Relaxed structures from a DFT study of N on O's site in Si2N2O (Cmc21)

They can include metastable forms, forms that only their symmetry keeps from distorting, and reference structures, such as a clean host or a free molecule. Many lattices were held, and may come from another functional. Learned potentials proposed many of the starting structures, and made any amorphous part.

A supercell with the defect (33 N, 15 O and 32 Si atoms, net moment 1 μB), relaxed in r2SCAN:
80
Lattice="8.8847 5.501 0 4.4423 -8.2515 4.8559 4.4423 2.7505 -9.7118" pbc="T T T"
Si 7.322 -0.824 -7.284
Si 6.007 1.923 -7.278
Si 11.761 1.927 -7.277
Si 10.455 4.672 -7.286
O 4.437 1.589 -7.022
O 8.885 4.335 -7.039
N 6.938 0.682 -6.528
N 10.837 0.682 -6.527
N 6.385 3.433 -6.531
N 11.387 3.437 -6.528
N 15.272 3.436 -6.53
N 10.818 6.184 -6.533
Si 6.012 -1.919 -4.857
Si 11.756 -1.924 -4.859
Si 7.317 0.826 -4.858
Si 10.462 0.829 -4.857
Si 16.187 0.833 -4.856
Si 6.022 3.574 -4.857
Si 11.756 3.581 -4.854
Si 10.451 6.326 -4.857
O 8.87 -4.313 -4.61
O 13.326 -1.592 -4.601
O 8.889 1.161 -4.61
O 13.326 3.924 -4.608
N 6.367 -3.434 -4.102
N 11.385 -3.436 -4.105
N 6.952 -0.686 -4.103
N 10.826 -0.684 -4.106
N 15.832 -0.684 -4.106
N 6.385 2.064 -4.102
N 11.394 2.068 -4.101
N 10.814 4.814 -4.103
Si 6.015 -3.572 -2.423
Si 11.757 -3.581 -2.431
Si 7.324 -0.827 -2.43
Si 10.465 -0.829 -2.432
Si 16.194 -0.83 -2.43
Si 6.011 1.92 -2.43
Si 11.757 1.929 -2.424
Si 10.444 4.673 -2.428
O 8.895 -1.152 -2.175
O 4.44 1.581 -2.175
O 13.328 1.607 -2.165
O 8.874 4.343 -2.171
N 6.943 -4.821 -1.677
N 6.408 -2.069 -1.67
N 11.392 -2.07 -1.677
N 1.928 0.686 -1.677
N 6.947 0.685 -1.678
N 10.836 0.679 -1.676
N 6.373 3.433 -1.677
N 11.363 3.433 -1.671
Si 7.326 -4.69 -0.006
Si 2.828 -1.924 0.013
Si 6.059 -1.927 0.013
Si 11.755 -1.925 -0.002
Si 1.551 0.84 -0.005
Si 7.322 0.838 -0.007
Si 10.452 0.816 -0.008
Si 6.011 3.578 -0.001
O 8.893 -4.351 0.245
O 8.889 1.18 0.235
O 13.324 -1.584 0.252
N 4.443 -1.696 0.452
N 1.897 -0.675 0.749
N 6.951 -6.195 0.751
N 6.419 -3.443 0.758
N 11.391 -3.437 0.752
N 6.98 -0.674 0.751
N 10.814 -0.691 0.75
N 6.382 2.067 0.751
N 11.362 2.058 0.758
Si 7.312 -6.332 2.428
Si 6.015 -3.575 2.427
Si 11.748 -3.578 2.429
Si 10.457 -0.824 2.429
O 4.447 -3.926 2.677
O 8.888 -1.153 2.69
N 6.948 -4.819 3.179
N 11.381 -2.067 3.181

A supercell with the defect (33 N, 15 O and 32 Si atoms, net moment 1 μB), relaxed in HSE06:
80
Lattice="8.8847 5.501 0 4.4423 -8.2515 4.8559 4.4423 2.7505 -9.7118" pbc="T T T"
Si 7.321 -0.822 -7.283
Si 6.009 1.925 -7.277
Si 11.759 1.93 -7.276
Si 10.456 4.674 -7.285
O 8.884 4.353 -7.053
O 4.436 1.606 -7.032
N 6.928 0.679 -6.525
N 10.847 0.679 -6.524
N 6.396 3.429 -6.527
N 11.374 3.433 -6.523
N 15.284 3.432 -6.525
N 10.828 6.18 -6.528
Si 6.014 -1.922 -4.856
Si 11.755 -1.926 -4.858
Si 7.316 0.824 -4.857
Si 10.464 0.827 -4.856
Si 16.185 0.83 -4.855
Si 6.023 3.572 -4.856
Si 11.754 3.579 -4.853
Si 10.453 6.324 -4.856
O 8.87 -4.332 -4.621
O 13.327 -1.612 -4.611
O 8.889 1.142 -4.62
O 13.326 3.904 -4.618
N 6.38 -3.43 -4.097
N 11.372 -3.432 -4.101
N 6.939 -0.682 -4.099
N 10.84 -0.68 -4.101
N 15.82 -0.681 -4.1
N 6.397 2.068 -4.098
N 11.381 2.071 -4.096
N 10.827 4.818 -4.098
Si 6.018 -3.57 -2.422
Si 11.753 -3.579 -2.43
Si 7.322 -0.824 -2.429
Si 10.468 -0.826 -2.431
Si 16.192 -0.828 -2.428
Si 6.013 1.922 -2.429
Si 11.754 1.931 -2.422
Si 10.446 4.676 -2.428
O 8.895 -1.133 -2.189
O 4.44 1.599 -2.188
O 13.328 1.629 -2.177
O 8.875 4.362 -2.185
N 6.931 -4.824 -1.671
N 6.421 -2.072 -1.665
N 11.379 -2.074 -1.672
N 1.941 0.682 -1.672
N 6.935 0.681 -1.673
N 10.848 0.675 -1.671
N 6.386 3.429 -1.672
N 11.352 3.43 -1.665
Si 7.323 -4.691 -0.004
Si 2.82 -1.927 0.015
Si 6.067 -1.93 0.015
Si 11.752 -1.928 0
Si 1.553 0.838 -0.004
Si 7.321 0.836 -0.006
Si 10.455 0.814 -0.005
Si 6.015 3.576 0
O 8.892 -4.371 0.235
O 13.324 -1.605 0.242
O 8.89 1.162 0.224
N 4.443 -1.705 0.442
N 6.937 -6.191 0.756
N 6.426 -3.441 0.762
N 11.377 -3.433 0.757
N 1.908 -0.672 0.754
N 6.97 -0.67 0.756
N 10.826 -0.688 0.756
N 6.394 2.07 0.756
N 11.356 2.059 0.763
Si 7.309 -6.329 2.429
Si 6.017 -3.573 2.429
Si 11.746 -3.576 2.43
Si 10.459 -0.822 2.431
O 4.447 -3.91 2.671
O 8.888 -1.134 2.68
N 6.937 -4.822 3.184
N 11.369 -2.072 3.186

A supercell with the defect (33 N, 15 O and 32 Si atoms, net moment 1 μB), relaxed in PBEsol:
80
Lattice="8.8847 5.501 0 4.4423 -8.2515 4.8559 4.4423 2.7505 -9.7118" pbc="T T T"
Si 7.326 -0.827 -7.289
Si 6.006 1.918 -7.281
Si 11.761 1.922 -7.28
Si 10.45 4.667 -7.288
O 4.44 1.552 -7.006
O 8.886 4.299 -7.017
N 6.957 0.685 -6.535
N 10.816 0.685 -6.534
N 6.368 3.437 -6.54
N 11.405 3.441 -6.537
N 15.252 3.44 -6.54
N 10.801 6.188 -6.542
Si 6.006 -1.913 -4.86
Si 11.761 -1.916 -4.863
Si 7.323 0.832 -4.859
Si 10.456 0.836 -4.857
Si 16.193 0.84 -4.86
Si 6.022 3.581 -4.86
Si 11.761 3.588 -4.856
Si 10.448 6.333 -4.86
O 8.871 -4.277 -4.588
O 13.326 -1.551 -4.581
O 8.889 1.2 -4.584
O 13.326 3.962 -4.585
N 6.349 -3.436 -4.112
N 11.404 -3.437 -4.115
N 6.971 -0.69 -4.112
N 10.805 -0.688 -4.115
N 15.851 -0.687 -4.116
N 6.367 2.061 -4.112
N 11.413 2.065 -4.109
N 10.795 4.812 -4.112
Si 6.009 -3.578 -2.426
Si 11.763 -3.586 -2.435
Si 7.326 -0.834 -2.432
Si 10.458 -0.836 -2.435
Si 16.202 -0.836 -2.435
Si 6.005 1.915 -2.433
Si 11.763 1.924 -2.426
Si 10.442 4.668 -2.43
O 8.893 -1.192 -2.151
O 4.44 1.547 -2.153
O 13.329 1.561 -2.147
O 8.877 4.305 -2.146
N 6.965 -4.816 -1.687
N 6.382 -2.064 -1.679
N 11.412 -2.066 -1.686
N 1.911 0.691 -1.687
N 6.963 0.688 -1.688
N 10.814 0.683 -1.687
N 6.356 3.438 -1.686
N 11.388 3.438 -1.679
Si 7.338 -4.685 -0.011
Si 2.845 -1.916 0.012
Si 6.036 -1.921 0.011
Si 11.763 -1.919 -0.005
Si 1.548 0.848 -0.009
Si 7.32 0.845 -0.011
Si 10.441 0.818 -0.013
Si 6.006 3.586 -0.005
O 8.898 -4.312 0.268
O 13.327 -1.543 0.273
O 8.884 1.21 0.258
N 4.441 -1.694 0.494
N 6.973 -6.198 0.74
N 6.414 -3.443 0.75
N 11.416 -3.44 0.743
N 1.884 -0.676 0.739
N 6.988 -0.675 0.743
N 10.796 -0.696 0.74
N 6.361 2.065 0.742
N 11.363 2.058 0.75
Si 7.317 -6.335 2.425
Si 6.007 -3.578 2.422
Si 11.757 -3.583 2.427
Si 10.451 -0.83 2.425
O 4.445 -3.971 2.688
O 8.885 -1.192 2.704
N 6.963 -4.813 3.169
N 11.4 -2.063 3.171

A supercell with the defect (33 N, 15 O and 32 Si atoms, net moment 1 μB), relaxed in RPBE:
80
Lattice="8.8847 5.501 0 4.4423 -8.2515 4.8559 4.4423 2.7505 -9.7118" pbc="T T T"
Si 7.332 -0.836 -7.29
Si 5.998 1.908 -7.283
Si 11.77 1.913 -7.281
Si 10.443 4.657 -7.289
O 4.438 1.5 -6.99
O 8.885 4.245 -7.001
N 10.773 6.193 -6.552
N 6.98 0.689 -6.543
N 10.796 0.689 -6.542
N 6.34 3.441 -6.549
N 11.432 3.446 -6.546
N 15.229 3.444 -6.548
Si 6.001 -1.903 -4.861
Si 11.766 -1.907 -4.864
Si 7.33 0.841 -4.86
Si 10.451 0.846 -4.858
Si 16.199 0.849 -4.861
Si 6.014 3.589 -4.86
Si 11.768 3.598 -4.857
Si 10.441 6.342 -4.861
O 8.87 -4.225 -4.571
O 13.325 -1.5 -4.564
O 8.89 1.252 -4.57
O 13.327 4.015 -4.569
N 11.429 -3.443 -4.124
N 6.998 -0.694 -4.121
N 10.779 -0.692 -4.124
N 15.875 -0.691 -4.125
N 6.341 2.056 -4.12
N 11.44 2.062 -4.118
N 15.206 2.06 -4.121
N 10.768 4.808 -4.122
Si 6.003 -3.587 -2.427
Si 11.769 -3.596 -2.436
Si 7.334 -0.844 -2.433
Si 10.453 -0.845 -2.436
Si 16.206 -0.845 -2.436
Si 5.999 1.905 -2.434
Si 11.769 1.915 -2.426
Si 10.434 4.658 -2.432
O 8.894 -1.245 -2.135
O 4.44 1.493 -2.136
O 13.329 1.512 -2.128
O 8.876 4.251 -2.132
N 6.99 -4.812 -1.696
N 6.357 -2.059 -1.688
N 11.439 -2.062 -1.696
N 1.883 0.695 -1.696
N 6.991 0.693 -1.697
N 10.788 0.688 -1.696
N 6.328 3.442 -1.695
N 11.414 3.444 -1.689
Si 7.343 -4.676 -0.012
Si 2.848 -1.907 0.009
Si 6.036 -1.912 0.009
Si 11.769 -1.91 -0.006
Si 10.435 0.829 -0.013
Si 1.54 0.857 -0.01
Si 7.328 0.854 -0.011
Si 5.998 3.595 -0.006
O 8.897 -4.26 0.284
O 13.326 -1.492 0.29
O 8.885 1.264 0.275
N 4.442 -1.645 0.505
N 6.999 -6.204 0.731
N 6.387 -3.448 0.741
N 11.44 -3.444 0.734
N 1.857 -0.68 0.731
N 7.016 -0.679 0.734
N 10.77 -0.7 0.731
N 6.334 2.06 0.733
N 11.392 2.054 0.741
Si 7.323 -6.347 2.424
Si 6.005 -3.587 2.422
Si 11.761 -3.594 2.426
Si 10.446 -0.839 2.424
O 4.447 -4.013 2.703
O 8.888 -1.242 2.722
N 6.99 -4.811 3.161
N 11.427 -2.059 3.162
